Formula  Space group  Functional  Electronic part of the relative permittivity at the r²SCAN level
CaIn2O4  Fd-3m  r²SCAN  3.71